Relaxed structures from a DFT study of an O vacancy holding one H in amorphous In-Y oxide (In:Y = 5:1)

They can include metastable forms and reference structures, such as a clean host or a free molecule. Learned potentials proposed many of the starting structures, and made any amorphous part.

A periodic cell (HIn50O89Y10, charge +1), relaxed in r2SCAN:
150
Lattice="12.6047 0 0 0 12.6047 0 0 0 12.6047" pbc="T T T"
In 1.772 7.96 0.146
O 3.928 8.275 0.135
In 10.672 8.727 0.118
O 4.546 11.758 0.171
O 8.922 1.876 0.349
In 2.09 4.253 0.277
In 10.585 3.256 0.376
In 8.039 6.013 0.556
O 7.41 4.066 0.895
O 4.228 4.673 0.89
O 7.326 11.976 0.907
O 1.061 0.412 0.975
O 8.966 7.891 1.073
In 7.603 9.749 1.084
O 1.638 6.101 1.158
In 4.903 6.775 1.172
O 10.052 5.126 1.297
In 12.112 5.934 1.304
In 3.596 10.146 1.28
O 11.811 10.063 1.275
O 4.239 1.536 1.367
In 5.701 3.075 1.527
O 5.647 9.83 2.068
O 9.92 12.448 2.06
In 11.957 0.594 2.212
O 6.717 6.792 2.199
O 10.979 2.493 2.344
O 1.909 3.322 2.255
O 1.929 8.909 2.267
Y 5.532 12.4 2.267
In 2.559 1.06 2.531
In 8.7 1.488 2.544
O 11.601 7.563 2.678
O 3.446 11.615 2.787
O 6.633 1.614 2.866
In 3.384 4.521 3.071
O 4.104 6.518 3.127
In 12.593 9.57 3.145
O 8.256 9.754 3.108
In 9.498 7.981 3.167
O 12.036 4.987 3.285
In 9.914 4.549 3.427
O 5.407 4.077 3.472
O 0.832 1.209 3.718
O 11.95 11.58 3.658
In 9.803 11.166 3.786
O 8.587 3.041 3.904
In 2.645 7.852 3.921
In 6.248 9.489 4.035
O 8.842 6.279 4.058
In 6.149 6.135 4.153
Y 0.363 3.271 4.296
O 3.851 1.031 4.352
O 10.621 9.338 4.384
O 6.065 11.555 4.46
O 9.066 0.301 4.617
In 12.367 6.679 4.557
In 6.531 2.946 4.841
O 4.057 9.191 4.782
O 2.562 3.647 4.894
O 0.756 8.582 4.931
Y 3.817 11.511 5.062
O 6.568 7.956 5.399
In 0.172 12.587 5.38
O 1.766 11.266 5.516
O 10.169 4.256 5.632
O 11.686 1.839 5.684
In 9.565 2.179 5.739
O 6.974 4.949 5.687
O 0.466 5.083 5.942
O 4.521 6.173 5.872
In 7.453 12.255 5.876
In 2.545 5.405 6.008
In 3.369 2.025 6.072
O 10.993 7.008 6.072
O 8.469 10.385 6.127
In 8.878 5.846 6.193
O 7.492 1.784 6.276
H 1.932 7.591 6.644
In 4.503 8.128 6.623
Y 10.422 9.238 6.603
O 5.09 3.012 6.683
O 11.819 11.169 6.691
In 1.007 9.799 6.75
O 1.478 1.478 6.895
O 5.484 9.882 7.147
O 4.008 12.592 7.21
O 2.393 8.108 7.33
In 7.369 8.998 7.25
O 8.918 7.645 7.39
In 11.826 5.736 7.503
Y 5.605 5.089 7.58
In 12.135 2.079 7.806
O 9.896 1.59 7.872
O 6.929 12.331 7.944
O 3.105 4.924 7.956
O 12.104 8.931 8.069
O 11.204 3.891 8.214
O 8.142 5.101 8.182
In 2.191 0.292 8.525
O 1.647 10.863 8.482
Y 5.753 1.863 8.604
In 5.093 11.357 8.55
O 4.785 7.137 8.681
O 9.763 10.883 8.829
In 8.74 0.204 8.914
In 9.271 3.465 8.908
In 11.887 11.115 8.889
O 12.527 0.495 9.132
O 0.662 6.024 9.133
O 3.544 1.811 9.196
In 2.71 6.657 9.227
O 5.431 3.947 9.404
O 10.79 6.178 9.386
O 7.367 8.518 9.383
In 2.648 3.598 9.545
O 0.652 3.005 9.578
In 8.763 6.717 9.567
O 7.798 2.171 9.677
Y 12.181 7.913 10.014
O 4.315 10.056 9.974
O 5.365 0.172 10.152
In 11.948 4.558 10.268
In 8.708 9.903 10.449
In 2.264 10.261 10.409
O 1.909 8.123 10.511
Y 5.427 8.269 10.616
O 9.961 8.255 10.704
O 12.417 10.189 10.725
O 10.347 3.228 10.846
O 8.229 12.055 10.78
O 2.087 12.492 10.757
O 3.065 5.21 10.875
O 8.323 5.286 11.146
Y 0.493 1.409 11.178
In 5.09 4.656 11.334
In 7.788 3.125 11.601
In 6.292 11.664 11.648
Y 3.889 1.04 11.703
O 2.343 2.609 11.682
O 6.809 9.624 11.72
O 5.679 2.67 11.896
O 5.946 6.473 11.914
O 11.427 0.295 12.176
O 12.265 7.418 12.31
O 12.464 4.223 12.385
O 1.968 10.124 12.49
O 9.37 10.325 12.483
In 0.216 11.265 12.543
In 9.389 12.415 12.579

A periodic cell (HIn50O89Y10, charge +1), relaxed in HSE06:
150
Lattice="12.6047 0 0 0 12.6047 0 0 0 12.6047" pbc="T T T"
In 10.652 8.716 0.11
In 1.767 7.964 0.156
O 3.906 8.28 0.193
O 4.555 11.766 0.172
O 8.933 1.878 0.324
In 2.072 4.23 0.283
In 10.576 3.275 0.379
In 8.053 6.003 0.603
O 7.415 4.057 0.879
O 4.212 4.654 0.899
O 7.327 11.971 0.895
O 1.042 0.374 0.984
O 1.622 6.088 1.124
O 8.968 7.892 1.093
In 7.606 9.765 1.081
In 4.884 6.749 1.161
O 10.058 5.127 1.327
In 12.113 5.94 1.32
O 11.799 10.029 1.275
In 3.595 10.152 1.278
O 4.24 1.533 1.372
In 5.706 3.072 1.506
O 9.92 12.457 2.041
O 5.657 9.854 2.072
In 11.956 0.597 2.206
O 6.695 6.747 2.185
Y 5.538 12.402 2.249
O 10.983 2.475 2.305
O 1.918 3.322 2.27
O 1.92 8.908 2.285
In 2.554 1.05 2.523
In 8.709 1.501 2.503
O 11.611 7.541 2.713
O 6.652 1.613 2.829
O 3.457 11.621 2.778
In 3.407 4.504 3.063
O 4.094 6.505 3.127
In 12.583 9.549 3.143
O 8.255 9.754 3.1
In 9.506 7.984 3.174
O 12.047 4.973 3.307
O 5.423 4.063 3.466
In 9.939 4.556 3.455
O 11.946 11.57 3.631
O 0.823 1.206 3.709
In 9.804 11.165 3.748
O 8.624 3.03 3.875
In 2.639 7.855 3.936
In 6.238 9.515 4.031
O 8.883 6.284 4.067
In 6.114 6.148 4.155
Y 0.41 3.271 4.3
O 3.803 1.034 4.362
O 10.604 9.348 4.375
O 6.054 11.563 4.482
O 9.088 0.274 4.616
In 12.403 6.671 4.58
In 6.578 2.968 4.821
O 4.04 9.206 4.8
O 2.59 3.678 4.893
O 0.736 8.618 4.943
Y 3.796 11.531 5.048
O 6.553 7.973 5.359
In 0.14 12.568 5.351
O 1.762 11.314 5.553
O 11.71 1.826 5.699
In 9.586 2.153 5.721
O 10.132 4.236 5.652
O 6.965 4.967 5.675
O 4.517 6.191 5.887
In 7.471 12.251 5.871
O 0.463 5.045 5.956
In 2.531 5.431 5.999
In 3.381 2.05 6.071
O 11.036 6.996 6.091
O 7.521 1.78 6.213
In 8.873 5.838 6.194
O 8.475 10.386 6.163
H 1.934 7.627 6.624
In 4.486 8.139 6.632
Y 10.437 9.225 6.588
O 5.108 2.994 6.699
O 11.819 11.165 6.686
In 1.006 9.82 6.757
O 1.524 1.56 6.955
In 7.381 8.977 7.234
O 5.507 9.839 7.203
O 4 12.573 7.228
O 8.922 7.639 7.345
O 2.385 8.125 7.322
In 11.84 5.719 7.516
Y 5.578 5.077 7.565
In 12.148 2.076 7.812
O 9.889 1.584 7.869
O 3.083 4.918 7.945
O 6.925 12.361 7.929
O 12.095 8.954 8.079
O 11.216 3.879 8.229
O 8.174 5.107 8.189
In 2.209 0.287 8.516
O 1.653 10.864 8.49
In 5.104 11.36 8.548
Y 5.738 1.879 8.646
O 4.758 7.13 8.686
In 8.725 0.208 8.916
In 9.27 3.45 8.868
O 9.774 10.92 8.865
In 11.89 11.115 8.888
O 12.546 0.488 9.113
O 0.658 6.025 9.139
O 3.546 1.823 9.241
In 2.704 6.643 9.238
O 5.461 3.965 9.389
O 10.8 6.183 9.394
O 7.403 8.495 9.378
In 2.595 3.585 9.518
O 0.617 3 9.631
In 8.779 6.71 9.585
O 7.8 2.185 9.674
Y 12.191 7.92 10.016
O 4.324 10.059 9.974
O 5.374 0.166 10.157
In 11.918 4.558 10.284
In 8.719 9.907 10.446
In 2.273 10.255 10.409
O 1.916 8.113 10.521
Y 5.453 8.271 10.585
O 9.979 8.272 10.699
O 12.441 10.191 10.715
O 2.117 12.485 10.741
O 8.222 12.053 10.779
O 10.257 3.312 10.86
O 3.039 5.157 10.853
Y 0.521 1.356 11.174
O 8.278 5.363 11.186
In 5.063 4.65 11.306
In 7.808 3.162 11.582
In 6.292 11.655 11.647
Y 3.895 1.044 11.698
O 2.319 2.574 11.724
O 6.816 9.625 11.714
O 5.684 2.692 11.88
O 5.841 6.476 11.876
O 11.433 0.258 12.137
O 12.257 7.43 12.324
O 12.432 4.24 12.388
O 1.965 10.122 12.491
O 9.366 10.325 12.48
In 0.197 11.229 12.551
In 9.394 12.416 12.56

A periodic cell (HIn50O89Y10, charge +1), relaxed in r2SCAN:
150
Lattice="12.6047 0 0 0 12.6047 0 0 0 12.6047" pbc="T T T"
In 1.776 7.953 0.142
In 10.666 8.741 0.096
O 3.912 8.27 0.189
O 4.52 11.76 0.159
O 8.907 1.866 0.328
In 2.123 4.258 0.311
In 10.585 3.223 0.356
In 8.071 6.004 0.521
O 7.418 4.068 0.878
O 4.253 4.662 0.872
O 7.313 11.976 0.885
O 1.011 0.427 1.008
O 8.978 7.888 1.048
In 4.956 6.751 1.134
In 7.591 9.757 1.067
O 1.645 6.106 1.177
O 10.062 5.105 1.27
In 12.118 5.908 1.294
O 11.78 10.068 1.279
In 3.58 10.16 1.303
O 4.234 1.539 1.369
In 5.714 3.068 1.514
O 9.928 12.421 2.049
O 5.631 9.855 2.052
O 6.769 6.796 2.178
Y 5.527 12.394 2.245
In 11.944 0.591 2.287
O 10.909 2.466 2.338
O 1.947 3.312 2.297
O 1.883 8.93 2.306
In 2.543 1.078 2.538
In 8.69 1.458 2.531
O 11.591 7.531 2.684
O 6.628 1.594 2.841
O 3.429 11.644 2.798
In 3.434 4.471 3.137
O 4.201 6.452 3.075
In 9.433 7.966 3.141
In 12.556 9.545 3.129
O 8.224 9.754 3.087
O 12.047 4.909 3.254
In 9.907 4.474 3.376
O 5.455 4.057 3.472
O 11.953 11.545 3.701
O 0.825 1.203 3.769
In 2.744 7.734 3.792
In 9.779 11.145 3.78
O 8.561 3.008 3.901
O 8.888 6.234 4.037
In 6.211 9.504 4.025
In 6.202 6.141 4.143
O 10.575 9.308 4.348
O 3.772 1.076 4.392
Y 0.386 3.273 4.394
In 12.192 6.587 4.526
O 6.045 11.574 4.462
O 9.061 0.289 4.598
O 4.07 9.189 4.705
In 6.556 2.943 4.859
O 2.548 3.819 4.975
O 0.364 8.626 5.136
Y 3.795 11.539 5.071
H 1.224 8.162 5.223
O 6.61 7.96 5.347
In 0.219 12.508 5.434
O 10.221 4.208 5.557
O 1.779 11.113 5.593
O 11.701 1.782 5.708
In 9.588 2.151 5.73
O 6.998 4.957 5.689
O 4.522 6.204 5.832
O 0.463 5.183 5.946
In 7.455 12.245 5.873
In 3.347 2.136 6.088
In 2.484 5.686 6.083
O 10.917 6.949 6.103
O 8.495 10.389 6.121
In 8.926 5.813 6.186
O 7.521 1.772 6.283
In 4.419 8.163 6.608
Y 10.467 9.237 6.594
O 5.122 3.014 6.674
O 11.861 11.136 6.764
O 1.487 1.488 6.89
In 1.13 9.683 6.967
O 5.479 9.884 7.11
O 2.378 7.891 7.208
In 7.363 8.977 7.203
O 3.995 12.594 7.231
O 8.922 7.654 7.397
Y 5.584 5.117 7.551
In 11.868 5.793 7.561
In 12.132 2.074 7.819
O 9.911 1.592 7.883
O 3.115 4.949 7.938
O 6.93 12.33 7.938
O 12.102 8.886 8.119
O 11.225 3.914 8.187
O 8.197 5.097 8.16
In 2.212 0.322 8.546
In 5.102 11.355 8.533
Y 5.754 1.88 8.606
O 1.69 10.877 8.581
O 4.827 7.145 8.662
O 9.768 10.902 8.841
In 8.735 0.21 8.914
In 9.296 3.466 8.91
In 11.883 11.126 8.931
O 12.566 0.497 9.138
O 3.539 1.87 9.194
O 0.684 6.013 9.189
In 2.712 6.74 9.154
O 5.476 3.971 9.381
O 10.807 6.178 9.424
O 7.368 8.534 9.362
In 2.628 3.66 9.541
In 8.775 6.727 9.536
O 0.655 3.007 9.577
O 7.811 2.172 9.669
O 4.362 10.071 9.996
O 5.347 0.184 10.14
Y 12.19 7.912 10.061
In 11.962 4.554 10.283
In 8.7 9.907 10.433
O 1.926 8.16 10.521
In 2.329 10.297 10.484
Y 5.455 8.252 10.576
O 9.953 8.256 10.699
O 10.388 3.199 10.831
O 12.375 10.184 10.764
O 8.199 12.05 10.769
O 2.1 12.518 10.794
O 3.08 5.26 10.858
O 8.35 5.27 11.117
Y 0.495 1.429 11.189
In 5.084 4.662 11.304
In 7.778 3.123 11.584
In 6.26 11.643 11.625
Y 3.897 1.07 11.703
O 2.345 2.635 11.694
O 6.805 9.611 11.715
O 5.677 2.675 11.877
O 5.975 6.471 11.885
O 11.409 0.298 12.121
O 12.267 7.418 12.337
O 12.476 4.205 12.404
O 1.941 10.132 12.533
O 9.357 10.33 12.469
In 0.183 11.285 12.555
In 9.379 12.415 12.558

A periodic cell (HIn50O89Y10, charge +1), relaxed in HSE06:
150
Lattice="12.6047 0 0 0 12.6047 0 0 0 12.6047" pbc="T T T"
In 10.645 8.728 0.092
In 1.765 7.958 0.155
O 4.535 11.769 0.159
O 8.918 1.868 0.305
In 2.105 4.236 0.315
O 3.876 8.274 0.278
In 10.575 3.239 0.361
In 8.084 5.997 0.568
O 7.421 4.06 0.857
O 4.231 4.643 0.891
O 7.317 11.974 0.872
O 0.996 0.387 1.015
O 1.623 6.09 1.145
In 4.933 6.724 1.126
O 8.978 7.89 1.072
In 7.596 9.778 1.063
O 10.064 5.104 1.297
In 12.114 5.911 1.305
O 11.769 10.034 1.276
In 3.58 10.172 1.299
O 4.237 1.537 1.373
In 5.721 3.066 1.494
O 9.93 12.429 2.033
O 5.644 9.883 2.055
O 6.745 6.748 2.161
Y 5.536 12.398 2.228
In 11.943 0.591 2.279
O 10.917 2.45 2.306
O 1.951 3.309 2.313
O 1.865 8.937 2.331
In 2.54 1.068 2.526
In 8.698 1.467 2.494
O 11.599 7.51 2.715
O 6.647 1.592 2.797
O 3.443 11.651 2.789
In 3.454 4.46 3.123
O 4.186 6.447 3.08
In 12.545 9.525 3.126
O 8.23 9.759 3.078
In 9.439 7.974 3.153
O 12.049 4.893 3.275
In 9.925 4.477 3.401
O 5.466 4.044 3.469
In 9.784 11.144 3.748
O 11.951 11.534 3.677
O 0.817 1.194 3.757
In 2.748 7.752 3.802
O 8.589 2.997 3.872
O 8.929 6.24 4.045
In 6.2 9.532 4.02
In 6.172 6.158 4.144
O 10.571 9.316 4.343
O 3.726 1.077 4.4
Y 0.436 3.268 4.381
In 12.206 6.572 4.542
O 6.035 11.584 4.484
O 9.083 0.266 4.596
O 4.063 9.207 4.727
In 6.598 2.972 4.849
O 2.574 3.843 4.966
Y 3.777 11.561 5.059
O 0.365 8.633 5.151
O 6.62 7.978 5.296
H 1.207 8.157 5.268
In 0.191 12.49 5.408
O 10.179 4.19 5.582
O 1.772 11.147 5.614
O 11.727 1.774 5.719
In 9.61 2.126 5.713
O 6.987 4.981 5.681
O 4.516 6.236 5.847
O 0.468 5.162 5.95
In 7.473 12.244 5.867
In 3.357 2.163 6.08
In 2.479 5.702 6.07
O 10.947 6.932 6.123
O 7.548 1.771 6.228
In 8.925 5.814 6.187
O 8.505 10.392 6.151
In 4.39 8.18 6.628
Y 10.481 9.225 6.584
O 5.134 3.001 6.684
O 11.862 11.133 6.761
O 1.529 1.56 6.941
In 1.124 9.704 6.975
O 2.367 7.912 7.22
In 7.376 8.96 7.176
O 5.502 9.838 7.166
O 3.991 12.57 7.247
O 8.925 7.651 7.358
Y 5.551 5.11 7.537
In 11.88 5.768 7.57
In 12.146 2.066 7.824
O 9.908 1.583 7.88
O 3.092 4.946 7.926
O 6.927 12.356 7.922
O 12.095 8.911 8.13
O 11.242 3.896 8.202
O 8.235 5.104 8.165
In 2.232 0.316 8.538
In 5.116 11.357 8.532
Y 5.739 1.896 8.641
O 1.706 10.876 8.584
O 4.799 7.133 8.668
In 8.719 0.215 8.915
In 9.296 3.449 8.864
O 9.779 10.938 8.874
In 11.884 11.128 8.931
O 12.588 0.489 9.121
O 3.54 1.88 9.235
O 0.678 6.011 9.19
In 2.702 6.728 9.162
O 5.497 3.987 9.362
O 10.818 6.182 9.428
O 7.408 8.515 9.355
In 2.58 3.647 9.51
In 8.793 6.723 9.549
O 0.623 3 9.633
O 7.81 2.188 9.661
O 4.371 10.068 9.993
O 5.359 0.179 10.143
Y 12.2 7.918 10.061
In 11.931 4.551 10.297
In 8.714 9.912 10.43
O 1.932 8.147 10.534
Y 5.494 8.257 10.532
In 2.337 10.287 10.482
O 9.974 8.273 10.694
O 12.405 10.187 10.749
O 10.281 3.294 10.846
O 3.051 5.2 10.84
O 8.197 12.05 10.767
O 2.136 12.509 10.777
Y 0.531 1.374 11.189
O 8.29 5.359 11.155
In 5.057 4.657 11.272
In 7.801 3.162 11.562
In 6.265 11.639 11.624
Y 3.906 1.075 11.7
O 2.322 2.593 11.744
O 6.814 9.616 11.709
O 5.852 6.482 11.846
O 5.682 2.701 11.858
O 11.419 0.266 12.088
O 12.257 7.428 12.348
O 12.441 4.216 12.405
O 1.942 10.131 12.531
O 9.357 10.331 12.465
In 9.387 12.417 12.54
In 0.166 11.249 12.561

A periodic cell (HIn50O89Y10, charge +1), relaxed in r2SCAN:
150
Lattice="12.6047 0 0 0 12.6047 0 0 0 12.6047" pbc="T T T"
In 1.752 7.98 0.102
In 10.64 8.698 0.131
O 4.569 11.794 0.147
O 3.908 8.273 0.175
O 8.91 1.878 0.331
In 2.092 4.254 0.32
In 10.575 3.242 0.351
In 7.98 6.018 0.554
O 7.393 4.068 0.89
O 4.208 4.659 0.95
O 7.327 12.014 0.895
O 1.043 0.387 0.98
O 1.62 6.127 1.137
O 8.892 7.882 1.069
In 7.589 9.778 1.065
In 4.826 6.738 1.212
In 3.613 10.202 1.198
O 10.042 5.117 1.253
In 12.098 5.921 1.255
O 11.804 10.033 1.26
O 4.218 1.543 1.39
In 5.695 3.077 1.537
O 5.665 9.878 2.064
O 9.912 12.443 2.06
In 11.939 0.597 2.217
O 1.885 9.015 2.156
O 10.947 2.498 2.333
O 1.887 3.304 2.305
O 6.605 6.78 2.27
Y 5.525 12.401 2.281
In 2.528 1.023 2.534
In 8.674 1.468 2.535
O 11.545 7.556 2.604
O 3.446 11.603 2.783
O 6.609 1.625 2.878
In 3.391 4.432 3.139
In 12.585 9.56 3.147
O 8.297 9.793 3.08
O 12.071 4.967 3.239
O 3.876 6.491 3.178
In 9.454 7.995 3.161
In 9.931 4.496 3.361
O 5.413 4.108 3.505
O 11.932 11.561 3.63
O 0.806 1.195 3.735
In 2.794 8.143 3.754
In 9.815 11.159 3.829
O 8.575 3.034 3.889
O 8.96 6.248 4.032
In 6.304 9.534 4.048
In 6.058 6.195 4.237
Y 0.375 3.277 4.338
O 3.727 1.026 4.403
O 10.684 9.298 4.386
In 12.179 6.662 4.491
O 6.022 11.591 4.484
O 9.056 0.313 4.596
O 0.939 8.27 4.73
O 4.215 9.214 4.728
In 6.573 2.991 4.865
O 2.557 3.812 5.001
Y 3.744 11.494 5.114
O 6.766 7.95 5.286
O 1.642 10.978 5.33
In 0.189 12.492 5.383
O 10.229 4.235 5.561
O 11.714 1.807 5.685
In 9.601 2.167 5.715
O 6.976 4.993 5.706
O 0.508 5.226 5.854
O 4.471 6.312 5.886
In 7.453 12.264 5.871
In 3.368 2.104 6.101
O 10.982 7.017 6.102
O 8.504 10.397 6.053
In 8.928 5.839 6.165
O 7.531 1.806 6.282
In 2.515 5.558 6.254
Y 10.467 9.291 6.62
O 5.126 3.025 6.679
O 11.744 11.193 6.672
In 4.282 8.261 6.8
In 1.287 9.483 6.8
O 1.498 1.453 6.885
H 3.202 9.817 7.034
O 5.629 9.854 7.141
O 2.26 7.497 7.214
In 7.421 8.925 7.177
O 3.98 12.564 7.219
O 8.971 7.638 7.41
In 11.899 5.788 7.514
Y 5.605 5.13 7.594
In 12.14 2.057 7.801
O 9.92 1.587 7.862
O 6.947 12.359 7.935
O 3.201 4.826 8.048
O 12.212 8.868 8
O 8.199 5.09 8.146
O 11.246 3.91 8.16
In 2.214 0.304 8.542
O 1.545 10.892 8.473
In 5.124 11.332 8.511
Y 5.798 1.883 8.61
O 4.791 7.133 8.729
O 9.787 10.834 8.797
In 11.942 11.111 8.816
In 8.782 0.178 8.889
In 9.3 3.454 8.874
O 12.517 0.501 9.146
O 3.581 1.84 9.207
O 0.671 5.949 9.207
In 2.699 6.645 9.227
O 5.585 3.978 9.413
O 10.801 6.185 9.373
O 7.385 8.467 9.392
O 0.644 2.978 9.588
In 2.621 3.583 9.628
In 8.771 6.704 9.553
O 7.841 2.15 9.676
O 4.309 10.038 9.932
Y 12.172 7.921 10.009
O 5.373 0.168 10.125
In 11.948 4.548 10.261
In 8.717 9.883 10.427
In 2.259 10.275 10.358
O 1.898 8.133 10.49
Y 5.447 8.271 10.615
O 9.969 8.24 10.716
O 12.394 10.184 10.696
O 2.113 12.514 10.736
O 10.35 3.235 10.821
O 8.268 12.042 10.756
O 3.096 5.214 10.919
O 8.289 5.285 11.14
Y 0.487 1.392 11.183
In 5.124 4.675 11.317
In 7.785 3.135 11.576
In 6.324 11.704 11.622
Y 3.904 1.059 11.69
O 2.333 2.612 11.713
O 6.799 9.66 11.698
O 5.666 2.681 11.896
O 5.938 6.486 11.977
O 11.42 0.293 12.18
O 12.254 7.418 12.284
O 12.466 4.201 12.389
O 1.976 10.153 12.426
O 9.36 10.314 12.48
In 0.187 11.239 12.527
In 9.392 12.41 12.576

A periodic cell (HIn50O89Y10, charge +1), relaxed in HSE06:
150
Lattice="12.6047 0 0 0 12.6047 0 0 0 12.6047" pbc="T T T"
In 1.744 7.984 0.11
In 10.616 8.686 0.117
O 4.579 11.804 0.145
O 3.882 8.278 0.234
O 8.92 1.885 0.308
In 2.079 4.235 0.334
In 10.568 3.264 0.351
In 7.965 6.017 0.572
O 7.381 4.069 0.87
O 7.332 12.013 0.879
O 1.025 0.356 0.988
O 4.187 4.651 0.978
O 1.603 6.117 1.11
O 8.885 7.878 1.078
In 7.595 9.796 1.057
In 4.805 6.72 1.208
O 11.786 10.002 1.249
In 3.61 10.217 1.189
O 10.043 5.118 1.277
In 12.094 5.925 1.266
O 4.215 1.542 1.396
In 5.69 3.078 1.524
O 9.915 12.455 2.039
O 5.676 9.902 2.055
In 11.939 0.601 2.212
O 1.867 9.024 2.163
O 10.953 2.485 2.297
O 1.895 3.309 2.33
O 6.58 6.743 2.261
Y 5.532 12.405 2.262
In 2.524 1.011 2.532
In 8.682 1.479 2.499
O 11.542 7.536 2.631
O 6.625 1.624 2.834
O 3.458 11.609 2.775
In 3.406 4.435 3.143
In 12.563 9.527 3.128
O 8.298 9.792 3.068
O 3.858 6.498 3.188
In 9.449 7.995 3.165
O 12.075 4.957 3.262
In 9.948 4.498 3.377
O 5.419 4.097 3.512
O 11.933 11.541 3.601
O 0.795 1.188 3.728
In 2.791 8.162 3.748
In 9.818 11.156 3.785
O 8.601 3.025 3.862
O 8.998 6.252 4.048
In 6.282 9.555 4.029
In 6.036 6.208 4.241
Y 0.418 3.275 4.335
O 3.685 1.025 4.418
O 10.668 9.303 4.38
In 12.185 6.654 4.51
O 6.019 11.598 4.495
O 9.081 0.289 4.59
O 0.939 8.267 4.72
O 4.201 9.229 4.731
In 6.612 3.017 4.855
O 2.576 3.837 5.005
Y 3.733 11.511 5.111
O 6.754 7.971 5.237
O 1.645 11.009 5.375
In 0.156 12.467 5.356
O 10.2 4.215 5.572
O 11.739 1.795 5.697
In 9.622 2.145 5.7
O 6.967 5.013 5.703
O 0.516 5.224 5.865
O 4.461 6.326 5.901
In 7.47 12.264 5.859
In 3.38 2.128 6.097
O 11.007 7.008 6.124
O 8.503 10.398 6.084
O 7.559 1.801 6.222
In 8.931 5.828 6.17
In 2.51 5.566 6.274
Y 10.469 9.29 6.612
O 5.141 3.009 6.697
O 11.74 11.186 6.67
In 4.26 8.262 6.817
In 1.289 9.494 6.817
O 1.542 1.534 6.946
H 3.198 9.819 7.036
In 7.422 8.911 7.144
O 2.254 7.494 7.23
O 5.629 9.807 7.197
O 3.975 12.544 7.236
O 8.961 7.633 7.37
In 11.908 5.778 7.529
Y 5.577 5.116 7.586
In 12.156 2.057 7.806
O 9.916 1.585 7.861
O 6.944 12.38 7.916
O 12.21 8.886 8.002
O 3.188 4.813 8.056
O 11.265 3.902 8.169
O 8.242 5.088 8.151
In 2.23 0.302 8.538
O 1.556 10.891 8.485
In 5.134 11.332 8.512
Y 5.787 1.894 8.649
O 4.771 7.12 8.741
O 9.8 10.861 8.818
In 11.951 11.112 8.812
In 8.771 0.178 8.883
In 9.312 3.441 8.857
O 12.538 0.497 9.127
O 0.668 5.946 9.215
In 2.693 6.633 9.245
O 3.592 1.845 9.259
O 5.609 3.994 9.4
O 10.813 6.192 9.38
O 7.417 8.447 9.391
O 0.622 2.975 9.636
In 2.59 3.567 9.627
In 8.787 6.697 9.558
O 7.843 2.165 9.676
O 4.319 10.035 9.934
Y 12.182 7.93 10.012
O 5.387 0.161 10.13
In 11.938 4.552 10.272
In 8.728 9.887 10.418
In 2.271 10.269 10.36
O 1.9 8.125 10.503
Y 5.481 8.274 10.584
O 9.984 8.255 10.705
O 12.412 10.184 10.683
O 8.268 12.041 10.749
O 2.136 12.51 10.723
O 10.302 3.298 10.829
O 3.087 5.175 10.91
Y 0.508 1.349 11.177
O 8.255 5.332 11.161
In 5.114 4.68 11.289
In 7.792 3.16 11.565
In 6.328 11.698 11.62
Y 3.907 1.065 11.684
O 2.312 2.588 11.748
O 6.806 9.665 11.69
O 5.66 2.707 11.883
O 5.874 6.49 11.96
O 11.428 0.258 12.14
O 12.243 7.429 12.296
O 12.443 4.222 12.396
O 1.972 10.155 12.424
O 9.354 10.316 12.471
In 0.169 11.209 12.529
In 9.399 12.414 12.556
